DFT results

YCl (yttrium monochloride) in No. 166 | HSE06 hybrid DFT | computed direct band gap 1.24 eV
Ti2CoNi in No. 123 | r²SCAN with spin–orbit coupling | anisotropy constant K -0.073 MJ/m³ | MAE -0.025 meV per magnetic atom